DFT results

the fragmentation of surface-bound Mo(NH2)(PF3)5 into surface-bound Mo(NH2)(PF3)4 and PF3 on the (001) face of beta-Mo2N terminated by molybdenum and nitrogen was studied in harmonic transition-state theory on rev-vdW-DF2 (remark: this method missed its lab check on barriers), where its log10 k_fwd (s⁻¹) at 200 °C equals 4.9, its log10 k_fwd (s⁻¹) at 300 °C equals 6.3, its log10 k_fwd (s⁻¹) at 400 °C equals 7.2 and its log10 of the reverse reaction rate per site in s⁻¹ at unit coverages and 300 °C equals -15.4.